PBEsol+D3(BJ) gives monoclinic Zn2HgCdSe4 in No. 6 a conduction-band effective mass of 0.05 m₀. r2SCAN+D4 predicts that monoclinic CdSr2TeO6 in No. 12 has a conduction-band effective mass of 0.38 m₀. PBEsol gives Sr2La2O5 in Cmce a conduction-band effective mass of 1.30 m₀. r²SCAN gives monoclinic Pb4SSeTe2 in No. 8 (remark: doubtful) a conduction-band effective mass of 0.15 m₀.